Computed values

With rev-vdW-DF2, we obtain for Zr₂Pt₂Te₃Se₅ (space group Pm) (under uniaxial strain of -0.8% in the [010] direction) a calculated energy band gap of 0.00 eV. With HSE06, we obtain for ScTiNO2 (space group Imma) a calculated energy band gap of 0.92 eV. With TM, we obtain for AuCuSb₂O₂Se₂ (space group P-4m2) a calculated energy band gap of 0.00 eV. With HSE06, we obtain for Pb₂STe (space group Fddd) (I-4m2-type ordering) a calculated energy band gap of 0.77 eV. With PBEsol, we obtain for Mg2MnCl6 (space group C2/m) (spins ferromagnetic) a calculated energy band gap of 1.76 eV. Calculations on W₂MoSe₆ (space group P-6m2) ((0001) plane strained biaxially by +0.75%) with LDA yield a calculated energy band gap of 1.00 eV. Calculations on RuIn₃ (space group P4₂/mnm) (under uniaxial strain of +1% in the [100] direction) with HLE17 (remark: doubtful: the gap is so narrow that the bands may be crossed or inverted) yield a calculated energy band gap of 0.13 eV. With r2SCAN+D3(BJ), we obtain for Ti₄SnS₁₀ (space group C2/m) (in the Hf₄SnS₁₀ lattice) a calculated energy band gap of 0.63 eV. With WC, we obtain for Ta₂NbB₆ (space group R-3m) a calculated energy band gap of 0.00 eV. With HSE06, we obtain for Ir₂Ga₂Sn (space group P-3m1) a calculated energy band gap of 0.00 eV. Calculations on CsZnAlP₂ (space group C2/m) with r2SCAN yield a calculated energy band gap of 1.67 eV. With revPBE0, we obtain for Zr₂S₃Se (space group Pm) a calculated energy band gap of 2.12 eV. With HSE06, we obtain for La₄ZnCd₂HgSi₄ (space group C2) (under 6 GPa) a calculated energy band gap of 0.00 eV. With HSE06, we obtain for Sn₂ZrS₄Te₂ (space group P-3m1) (under 2 GPa) a calculated energy band gap of 0.00 eV. Calculations on Ca2Sr2SiGe (space group P-4m2) (at 4.5 GPa) with PBEsol+D3 (remark: doubtful: the gap is so narrow that the bands may be crossed or inverted) yield a calculated energy band gap of 0.12 eV. Calculations on InGaAl₃Sb₅ (space group R3m) ((0001) plane strained biaxially by +1.5%) with rMS-RPBEl yield a calculated energy band gap of 0.23 eV. Calculations on HfVS₂Se₂ (space group P-3m1) with HSE06 (remark: doubtful) yield a calculated energy band gap of 0.37 eV. With r2SCAN, we obtain for MoWCoNi2Si4 (space group C2) a calculated energy band gap of 0.00 eV. With HSE06, we obtain for HfO2 (space group Pa-3) a calculated energy band gap of 5.51 eV. Measurements on HfO2 (amorphous) find a band gap of 5.7 eV (electron energy loss spectroscopy). Calculations on RbPbCl₃ (space group R-3c) with WC yield a calculated energy band gap of 2.43 eV. With HSE06, we obtain for Co₃CuAl₃ (space group R3m) (under uniaxial strain of +3% in the [0001] direction) a calculated energy band gap of 0.00 eV. With HSE03+SOC, we obtain for Al₄NP₂As (space group P3m1) (under 7.5 GPa) a calculated energy band gap of 0.55 eV. With PBEsol, we obtain for Cd3MgSe4 (space group R3m) a calculated energy band gap of 0.81 eV. Calculations on Cs2NaLi2Br5 (space group P1) (+3% uniaxial strain along [100]) with TASK yield a calculated energy band gap of 7.46 eV.